Calculated properties

HfTa5Nb6 (Immm), (123) surface by r²SCAN → E_vac − E_F 4.64 eV